## ordered Ge0.5Si0.5O2 (space group P2_1, #4), strained +1.5% in shear between [001] and [010]
PET-OMat-S (machine-learned potential) results
strain-induced change in total energy: 0.615 meV atom⁻¹
tangential stress: 0.827 GPa

## RuCo2NiSi8 (space group Pmmm, #47), +1.5% (001) biaxial strain, out-of-plane dimension fixed
DFT-r2SCAN results
remark: doubtful
strain-induced change in total energy: 7.373 meV atom⁻¹

## NiO (space group R-3m), +5.4% shear strain between [1-100] and [0001]
CHGNet 0.3.0 (machine-learned potential) results
strain-induced change in total energy: 5.518 meV atom⁻¹
tangential stress: 3.311 GPa

## Ta3Sn (space group Pm-3n, #223), under biaxial strain of -1.2% in the (001) plane
MACE-MPA-0 (machine-learned potential) results
strain-induced change in total energy: 5.590 meV atom⁻¹
average of the two in-plane principal stresses (tension taken as positive): -4.140 GPa

## ordered PbTe0.75Se0.25 (space group Pm-3m, #221), under uniaxial strain of -2% in the [110] direction
DFT (LDA) results
strain-induced change in total energy: 2.043 meV atom⁻¹
uniaxial tensile stress (negative in compression): -1.115 GPa

## CdHgSeTe (space group R3m, #160), +3% (0001) biaxial strain, out-of-plane dimension fixed
Stillinger-Weber (force field) results
strain-induced change in total energy: 18.10 meV atom⁻¹
average of the two in-plane principal stresses (tension taken as positive): 2.993 GPa

## ordered Ge0.9375Si0.0625 (space group Pm, #6), under uniaxial strain of -4.5% in the [010] direction
DFT-PBEsol results
strain-induced change in total energy: 18.53 meV atom⁻¹
uniaxial tensile stress (negative in compression): -5.782 GPa

## Fe2PtMn9 (space group P4/mmm), -3% uniaxial strain along [100]
SevenNet-0 (machine-learned potential) results
strain-induced change in total energy: 1.147 meV atom⁻¹
uniaxial tensile stress (negative in compression): -1.016 GPa

## ZrPtSe4 (space group P2/m, #10), under uniaxial strain of +1.5% in the [100] direction
PBE+D3(BJ) results
strain-induced change in total energy: 0.557 meV atom⁻¹
uniaxial tensile stress (negative in compression): 0.558 GPa

## BiSbS3, nanosheet, uniaxially strained in-plane by +1.5%, normal to a shortest lattice vector
DFT-PBE results
strain-induced change in total energy: 1.311 meV atom⁻¹
σ_2D (uniaxial, tensile positive): 1.028 N/m

## HfRhGe (space group P-62m), -1% biaxial strain in the (0001) plane
PET-OMat-S (machine-learned potential) results
strain-induced change in total energy: 2.134 meV atom⁻¹
average of the two in-plane principal stresses (tension taken as positive): -2.145 GPa

## VSnSe3S, nanosheet, biaxially strained in plane by -0.8%
MACE-MPA-0 (machine-learned potential) results
strain-induced change in total energy: 0.964 meV atom⁻¹
average in-plane stress (tensile positive): -0.499 N/m

## Nb4C3 (space group R-3m, #166), under uniaxial strain of -1% in the [11-20] direction
MACE-MPA-0 (machine-learned potential) results
remark: doubtful: the cells may differ in a second way, such as a distortion that only some of them made, so their differences needn't come from the stated change
strain-induced change in total energy: 0.733 meV atom⁻¹
uniaxial tensile stress (negative in compression): -3.112 GPa

## Au2CuGe3 (space group P-3m1, #164), under biaxial strain of +1.5% in the (0001) plane
MACE-MPA-0 (machine-learned potential) results
strain-induced change in total energy: 3.121 meV atom⁻¹
average of the two in-plane principal stresses (tension taken as positive): 1.768 GPa

## ordered PdSn0.5Ge0.5 (space group Pmn2_1, #31), under uniaxial strain of -3% in the [100] direction
PET-OMat-S (machine-learned potential) results
strain-induced change in total energy: 2.044 meV atom⁻¹
uniaxial tensile stress (negative in compression): -1.201 GPa

## Ba2TiSnO6 (space group Pmm2), -1% biaxial strain in the (001) plane
CHGNet 0.3.0+D3(BJ) (machine-learned potential) results
strain-induced change in total energy: 2.392 meV atom⁻¹
average of the two in-plane principal stresses (tension taken as positive): -2.868 GPa

## NiAs-type MgTe (space group P6_3/mmc, #194), under biaxial strain of +2% in the (10-10) plane
SevenNet-l3i5+D3(BJ) (machine-learned potential) results
strain-induced change in total energy: 4.931 meV atom⁻¹
average of the two in-plane principal stresses (tension taken as positive): 1.526 GPa

## PbSnSeTe (space group R3m, #160), under biaxial strain of -1.2% in the (0001) plane
PET-OMat-S (machine-learned potential) results
strain-induced change in total energy: 1.609 meV atom⁻¹
average of the two in-plane principal stresses (tension taken as positive): -0.634 GPa

## WHfSi2O8 (space group Imm2, #44), under biaxial strain of +2% in the (001) plane
DFT-r2SCAN results
remark: doubtful
strain-induced change in total energy: 10.38 meV atom⁻¹

## Sc3InN4 (space group R-3m), -1.5% uniaxial strain along [1-100]
CHGNet 0.3.0 (machine-learned potential) results
strain-induced change in total energy: 1.365 meV atom⁻¹
uniaxial tensile stress (negative in compression): -2.439 GPa

## GdOBr (space group P4/nmm), -3% biaxial strain in the (001) plane
SevenNet-l3i5+D3(BJ) (machine-learned potential) results
strain-induced change in total energy: 13.52 meV atom⁻¹
average of the two in-plane principal stresses (tension taken as positive): -3.770 GPa

## ordered Sc0.125In0.875N (space group C2/m, #12), under uniaxial strain of -3% in the [001] direction
PET-OMat-S (machine-learned potential) results
strain-induced change in total energy: 8.952 meV atom⁻¹
uniaxial tensile stress (negative in compression): -7.648 GPa

## CrCuSeTe (space group P3m1, #156), under uniaxial strain of -1.6% in the [0001] direction
MACE-MPA-0 (machine-learned potential) results
strain-induced change in total energy: 0.815 meV atom⁻¹
uniaxial tensile stress (negative in compression): -0.826 GPa

## Ga2Al4AsPSb4 (space group P3m1), -1.6% biaxial strain in the (0001) plane
PBEsol+D3(BJ) results
remark: doubtful: it includes the strain energy of another functional's geometry
strain-induced change in total energy: 0.906 meV atom⁻¹

## wurtzite GaP (space group P63mc), -0.8% biaxial strain in the (10-10) plane
SevenNet-0 (machine-learned potential) results
strain-induced change in total energy: 1.016 meV atom⁻¹
average of the two in-plane principal stresses (tension taken as positive): -0.977 GPa

## ZrCoBi (space group F-43m, #216), [001] axis strained by -1.5%, remaining dimensions unchanged
DFT-PBE results
strain-induced change in total energy: 3.499 meV atom⁻¹
uniaxial tensile stress (negative in compression): -3.756 GPa

## Ru3Rh2Al5 (space group P4/mmm, #123), under biaxial strain of +1% in the (100) plane
SevenNet-0 (machine-learned potential) results
strain-induced change in total energy: 2.048 meV atom⁻¹
average of the two in-plane principal stresses (tension taken as positive): 2.293 GPa

## In5AlP5As (space group P3m1), +1.6% uniaxial strain along [1-100]
GFN1-xTB (tight binding) results
strain-induced change in total energy: 1.348 meV atom⁻¹
uniaxial tensile stress (negative in compression): 1.081 GPa

## KAuS5 (space group Ibam, #72), strained +3.6% in shear between [010] and [001]
DFT-PBE results
strain-induced change in total energy: 0.439 meV atom⁻¹
tangential stress: 0.144 GPa

## HfZrTi2O8 (space group C222), +1.5% uniaxial strain along [010]
DFT-r2SCAN results
strain-induced change in total energy: 1.112 meV atom⁻¹
uniaxial tensile stress (negative in compression): 2.019 GPa

## VGeSi (space group F222, #22), under biaxial strain of +0.8% in the (010) plane
PET-OMat-S (machine-learned potential) results
strain-induced change in total energy: 2.087 meV atom⁻¹
average of the two in-plane principal stresses (tension taken as positive): 3.014 GPa

## RbMoRuAs2 (space group I-4m2), +0.8% uniaxial strain along [110]
PET-OMAD-S (machine-learned potential) results
strain-induced change in total energy: 0.374 meV atom⁻¹
uniaxial tensile stress (negative in compression): 0.670 GPa